According to DFT (r2SCAN), Pd₁₂TiSb₃ (P4/mmm) has a ħω_p of 3.00 eV, an rms electron group velocity at EF of 2.82 ×10⁵ m/s, a ρ0λ product of 17.1 ×10⁻¹⁶ Ω m², a smallest intraband plasma frequency of 2.36 eV, a max. plasma freq. of 3.28 eV and a product of bulk resistivity and mean free path (ρ0λ) along the optimal axis of 14.7 ×10⁻¹⁶ Ω m².